First-principles data

Within DFT (r2SCAN), ZrRuTe [#216] (+2.4% axial strain along [111] at fixed cross-section) is found to have a mean distance to the closest neighbouring atom of 2.735 angstrom, a minimum first-shell distance around Ru of 2.733 angstrom and a longest Ru bond length in the first coordination shell of 2.789 angstrom.
PtCd [#123] was studied in TPSS, where its basal-plane ρλ equals 12.36 10⁻¹⁶ Ω m² and its out-of-plane (c-axis) ρλ product equals 9.108 10⁻¹⁶ Ω m².
Zr2TiAuN [P4/mmm] was studied in hybrid DFT (HSE06), where its computed band gap E_g equals 0.00 eV.
LiNi2P2 [I4/mmm] (+3% biaxial strain in the (001) plane) was studied in hybrid DFT (HSE06), where its computed band gap E_g equals 0.00 eV.
alpha-zinc pyrovanadate (-0.5% strain applied along the [001] axis) was studied in SevenNet-0+D3(BJ) (machine-learned potential), where its strain-induced change in total energy equals 0.099 meV per atom and its σ_uniaxial (tensile > 0) equals -0.462 GPa.
Within TPSS, ordered W0.5Mo0.5Pt2 [#123] (+0.8% strain applied along the [001] axis) is found to have a volume of 15.3 Å³/atom.
Within r2SCAN+rVV10, Sn2O3 (tin sesquioxide) [#12] is found to have a computed smallest valence-to-conduction band gap at the same k-point of 2.272 eV.
Within hybrid DFT (HSE06), GaBAs2 [#160] (at 5 GPa) is found to have a computed smallest valence-to-conduction band gap at the same k-point of 1.317 eV.
Measurements on In0.5Al0.5N (alloy, wurtzite, P63mc) find an optical gap of 2.56 eV (film, sputtered on sapphire, degenerate n-type 10^20-10^21 cm-3, Burstein-Moss shifted). Within PBEsol+D3, ordered In0.5Al0.5N [#156] (at 2 GPa) is found to have a computed band gap E_g of 0.99 eV.
Within LC-ωPBE, ordered Mg0.25Hg0.75S [#12] is found to have a computed band gap E_g of 5.99 eV.
SnZrS2Te2 [#8] was studied in r2SCAN+D3(BJ), where its mean bond length between the Sn site and its 3 nearest neighbours equals 2.665 angstrom.
Within DD-r2SCANH, Mg4HfGeO8 [F-43m] is found to have a computed band gap E_g of 6.83 eV.
ordered Nb0.5Ta0.5Al3 [#12] was studied in hybrid DFT (HSE06) (remark: doubtful: it includes the strain energy of another functional's geometry), where its formation energy per atom equals -0.46 eV/atom.
Within PET-OMat-S (machine-learned potential), Mg4NbO5 [#87] is found to have an arithmetic mean of the Voigt and Reuss shear moduli of 82.40 GPa, a VRH-averaged elastic modulus E of 207.1 GPa, a C11 of 266.2 GPa, a C12 of 100.2 GPa, a C13 of 72.00 GPa and a C33 of 259.6 GPa.
Within DFT (r2SCAN), RbLiTlSb [R3m] is found to have an average electron effective mass of 0.30 mₑ.
Within DFT (r2SCAN), CaYZn [#107] is found to have a basal-plane ρ_e-ph at room temperature of 59.02 uOhm cm, a ρ_c (phonon-limited, 300 K) of 51.52 uOhm cm, a λ of 0.375 and a 300 K electron mean free path of 3.780 nm.
Within hybrid DFT (HSE06), MgZr4InC2 [#187] is found to have a volume of 18.6 Å³/atom.
In2Se (indium(I) selenide) [#164] was studied in MS2, where its computed band gap E_g equals 0.00 eV.
ordered PbGe0.5Sn0.5 [#156] ((0001) in-plane biaxial strain of -1.6%) was studied in PET-OMat-S (machine-learned potential), where its volume equals 36.0 Å³/atom.
Within PET-OMat-S (machine-learned potential), PtNi3Ge2 [#99] (remark: without LO-TO splitting) is found to have a maximum zone-center phonon frequency (no LO-TO splitting) of 299 cm⁻¹.
Within DFT (LDA), LaSb2O4I [#123] is found to have a volume of 17.4 Å³/atom.
Within DFT (LDA), Rb2K3NaO2Te [Pmm2] (remark: doubtful) is found to have a direction-averaged hole mass m_h (harmonic mean) of 1.998 mₑ.
Within rVV10, Hf2ZrSnS8 [#12] is found to have an arithmetic mean of the Voigt and Reuss shear moduli of 20.96 GPa, a VRH-averaged elastic modulus E of 53.07 GPa, a maximum phonon frequency at Γ (simulation cell) of 319.9 cm⁻¹ and a Poisson's ratio from the Hill-averaged bulk and shear moduli of 0.266.
Ta2MoN3 [R32] (+1% uniaxial strain along [0001]) was studied in hybrid DFT (HSE06), where its volume equals 10.5 Å³/atom.